r2SCAN run on Fe2Ir3 (R-3m) finished: atomic volume = 14 A^3/atom
r2SCAN+rVV10 run on ThFe2P2 (Pnma) finished: atomic volume = 14 A^3/atom
HSE06 run on MgBeSi2N4 (Pc) finished: atomic volume = 9 A^3/atom
r2SCAN run on KSi3As3 (Pbam) finished: atomic volume = 26 A^3/atom